Computed values

- IrSr3N3 (P63/m): DFT-r2SCAN density 6.08 g/cm³, energy above competing phases 40 meV/atom, cohesive energy 4.50 eV/atom, states at Fermi level 0.47 per eV per atom
- GaZnCa (P-6m2): DFT-r2SCAN density 4.59 g/cm³, cohesive energy 2.60 eV/atom, states at Fermi level 0.375 per eV per atom